When orthorhombic YbSi [Cmcm] (-0.8% uniaxial strain parallel to [100]) is calculated with r2SCAN meta-GGA (remark: 4f levels left out), the computed E_g is 0.00 eV.

We ran HSE06@PBE on β-tridymite SiO2 [P63/mmc] (ε_biax = +1.6% in the (10-10) plane, all other strains zero) and found that its computed E_g is 7.08 eV. Measurements on unstrained SiO2 (phase not stated) find a band gap of 9.0 eV (300 K).